Task: estimate the DFT (r2SCAN) result for orthorhombic UNi4Al in Cmmm.
Answer: total magnetic moment per atom 0.00 μB/atom

Task: estimate the DFT (PBE) result for rhombohedral TiNi3 in R-3m.
Answer: formation energy from the elements -0.48 eV per atom
In the lab, TiNi3 (P63/mmc) shows a formation enthalpy of -138.8 kJ/mol (298 K).

Q: What does r2SCAN+rVV10 give for Na2Si5B50O18 in P1?
A: The mean atomic volume is 8.5 Å3/atom.

Q: What does DFT (r2SCAN) give for hexagonal TiRhGa in P63/mmc?
A: The total magnetic moment per atom is 0.03 μB/atom.

Task: estimate the r2SCAN+rVV10 result for Cu2HgSiS4 in I-4.
Answer: total magnetic moment per atom 0.00 μB/atom

Q: What does DFT (r2SCAN) give for Sr2MgZrO5 in Ima2?
A: The total magnetic moment per atom is 0.00 μB/atom.

Task: estimate the hybrid DFT (HSE06) result for triclinic LiBeGeO3 in P-1.
Answer: calculated band gap 5.51 eV

Q: What does hybrid DFT (HSE06) give for tetragonal AuAlS2 in I-42d?
A: The formation energy from the elements is -0.71 eV per atom.

Task: estimate the DFT (r2SCAN) result for orthorhombic Th2AlAs in Cmcm.
Answer: calculated band gap 0.00 eV

Q: What does DD-r2SCANH with spin-orbit coupling give for Lu3CuSiS7 in P63?
A: The calculated band gap is 3.36 eV.

Q: What does DFT (r2SCAN) give for trigonal TiNb2MoC4 in P3m1?
A: The total magnetic moment per atom is 0.00 μB/atom.

Task: estimate the hybrid DFT (HSE06) result for β-BaZn2P2.
Answer: calculated smallest direct band-gap energy Eg,dir 0.98 eV and mass density 5.11 g cm⁻³